DFT results

Crystal  Symmetry  Case  Method  Remark  Formation energy E_f [eV]
La2Ir4CuSi3  P-4m2  neutral Ir vacancy (site 1 of 3), 30-atom cell, from the pure elements  SOGGA  doubtful: it includes the strain energy of another functional's geometry  3.0
La3GeN  C2/m  neutral H interstitial, 30-atom cell, from the pure elements  PBEsol  -  -0.3
HfSnS2Te2  Imma  neutral S-on-Sn antisite, 24-atom cell, from the pure elements  PET-OMAD-S (machine-learned potential)  -  1.9
Ba4BiTeO  Cmcm  neutral Ba vacancy (13-fold site), 28-atom cell, from the pure elements  PBEsol  doubtful: it relaxed to a cell whose proportions differ from the given one's by over 8%  0.8
TaSn3S4Se4  P2/m, No. 10  neutral V(S) defect (next to 3 Sn), 24-atom supercell, elemental reference states  HSE06+D3(BJ)  doubtful: it includes the strain energy of another functional's geometry  2.5
CaY2Al9  R-3m, No. 166  neutral Y(Al) defect (site 2 of 3), 48-atom supercell, elemental reference states  WC  doubtful: it includes the strain energy of another functional's geometry  -0.1
Ba2CaCr2O6  I4/mmm, No. 139  neutral V(O) defect (next to 1 Cr), 44-atom supercell, elemental reference states  r2SCAN  -  5.1
Sc5Bi4Te  I4/m, No. 87  neutral V(Sc) defect (next to 5 Bi and 1 Te), 30-atom supercell, elemental reference states  r2SCAN  -  2.0
Ag3Al4  R3, No. 146  neutral Ag(Al) defect (site 1 of 2), Al-rich limit, 28-atom supercell  vdW-DF2  doubtful: it includes the strain energy of another functional's geometry  0.0
Si13C  Imm2, No. 44  neutral V(Si) defect (site 3 of 7), C-rich limit, 28-atom supercell  HSE06  doubtful: it includes the strain energy of another functional's geometry  4.5
Zn5S3Te2  Cm  neutral Te vacancy (site 2 of 2), 30-atom cell, from the pure elements  r2SCAN+D4+SOC  doubtful: it includes the strain energy of another functional's geometry  2.9
gamma-Ni31Si12  -  neutral V(Ni) defect (site 2 of 8), Si-rich limit, 43-atom supercell  AM05  doubtful: it includes the strain energy of another functional's geometry  0.8
Hf3ZrC2N2  P4mm, No. 99  neutral V(Hf) defect (site 3 of 3), 32-atom supercell, elemental reference states  LDA  doubtful: it includes the strain energy of another functional's geometry  5.1
Sc4In3N7  Imm2  neutral In-on-Sc antisite (site 2 of 4), 28-atom cell, from the pure elements  PET-OMat-S (machine-learned potential)  -  4.3
La3Y5S8  R-3m  neutral La vacancy, 32-atom cell, from the pure elements  r2SCAN  -  1.6
SmPtSn  P-62m, No. 189  neutral V(Pt) defect (next to 3 Sm and 6 Sn), 27-atom supercell, elemental reference states  PBEsol  -  2.3
PbCdOCl2  P21/c, No. 14  neutral Cd(Pb) defect, 40-atom supercell, elemental reference states  MACE-MPA-0 (machine-learned potential)  -  1.2
Ge4Si11C  Cm  neutral Si vacancy (site 4 of 11), 32-atom cell, from the pure elements  LDA  doubtful: it includes the strain energy of another functional's geometry  2.6
Sr3AlO  Pm-3m  neutral H interstitial, 40-atom cell, from the pure elements  LDA  doubtful: it includes the strain energy of another functional's geometry  -0.8
Hf4InTe8  R-3m  neutral In interstitial, 26-atom cell, from the pure elements  HSE06  doubtful: it includes the strain energy of another functional's geometry  0.6
MgZn7O8  R3m  neutral O vacancy (site 4 of 8), 48-atom cell, from the pure elements  MACE-MPA-0 (machine-learned potential)  -  4.3
Ge2STe  Cc, No. 9  neutral V(S) defect, 32-atom supercell, elemental reference states  PBEsol  -  1.9
CaLaNi4In2  Pmm2, No. 25  neutral La(In) defect (site 1 of 2), 32-atom supercell, elemental reference states  HSE06  doubtful: it includes the strain energy of another functional's geometry  1.2
MgCd5Te6  P2, No. 3  neutral Cd(Te) defect (next to 4 Cd), 24-atom supercell, elemental reference states  LDA  doubtful: it includes the strain energy of another functional's geometry  3.0